Simulation summary

AuZn2 in Fm-3m | SevenNet-0 (machine-learned potential) | E_f: -0.2 eV/atom
Mn2SSe2, two-dimensional crystal, two monolayers stacked with a 180° twist, selenium above selenium | rVV10 | net spin moment: 1.5 μB per atom
WBC in No. 10, (1+1) SL | HISS | calculated electronic band gap: 0.0 eV
Ni8IrCoNb2 in No. 115, (1+1) SL | PBEsol+DMFT | largest screened d-shell local moment in the paramagnetic phase: 1.406 μ_B | largest instantaneous d-shell moment m_inst: 1.777 μ_B | m*/m_band: 2.835
YPt2B2C (yttrium platinum borocarbide) in No. 139 | MACE-MPA-0 (machine-learned potential) | E_f: -0.6 eV/atom
WSTe, sheet | LDA (remark: doubtful) | electron affinity (EA): 3.3 eV
Sn4Ca2Se3S3 in No. 13, (2+2) SL | PET-MAD-S 1.6 (machine-learned potential) | average volume per atom: 26 A^3/atom
KNaCu2Te2 in P-3m1 | HSE06 | calculated electronic band gap: 1.6 eV
Sn8AuPd in No. 13, (2+2) SL | PET-MAD-S 1.6 (machine-learned potential) | E_f: -0.1 eV/atom
InCuAu3 in No. 156 | r²SCAN-L (remark: doubtful: it includes the strain energy of another functional's geometry) | E_f: 0.0 eV/atom
Sn2Ti4CP in No. 164, (1+1) SL | PBEsol+DMFT | largest screened d-shell local moment in the paramagnetic phase: 0.117 μ_B | largest instantaneous d-shell moment m_inst: 1.637 μ_B | m*/m_band: 1.145
Cu2SiGeAs2S2 in No. 160, (1+1) SL | PBEsol | average volume per atom: 19 A^3/atom
ZnPbSbF in No. 129 | PBEsol | density of states within about 0.4 eV of the Fermi energy: 0.187 states/eV per atom
CdCu2AuSc4 in No. 166 | SevenNet-0 (machine-learned potential) | E_f: -0.4 eV/atom
ZrSeHI, sheet, two layers, turned 180°, Se over H | r2SCAN (remark: doubtful) | ionization energy: 3.1 eV
AlCu2Nb in No. 123 | MACE-MPA-0 (machine-learned potential) | elastic modulus C44: 103.5 GPa | Γ-point frequency of the computational cell's topmost phonon branch: 269.7 cm^-1 | isotropic Poisson ratio (VRH): 0.315 | polycrystalline longitudinal sound velocity: 5.529 km s⁻¹ | transverse sound velocity v_t of the polycrystalline aggregate: 2.876 km s⁻¹ | θ_D^el: 398.7 K